DFT results

Task: estimate the r²SCAN result for inverse Heusler Mn$_{2}$CoSi.
Answer: 3d-projected electron count per Mn site in the occupied bands 5.9, occupied Mn 3d band centre relative to E$_{F}$ -2.78 eV, 3d-projected electron count per Co site in the occupied bands 7.9, occupied Co 3d band centre relative to E$_{F}$ -2.70 eV, 3p-projected electron count per Si site in the occupied bands 3.2 and occupied Si 3p band centre relative to E$_{F}$ -4.90 eV

Task: estimate the r²SCAN result for hexagonal La3 Pt2 Ru1 Sn3 (space group #189).
Answer: average Bader volume of La 21.4 Å³, average Bader volume of Ru 21.7 Å³, average Bader volume of Pt 27.6 Å³ and average Bader volume of Sn 23.8 Å³